Simulation summary

[DFT-r2SCAN] GaP, tellurium atom occupying a phosphorus lattice site (Te_P): net atomic charge of Te from Bader analysis, defect charge state +1 = -0.54 e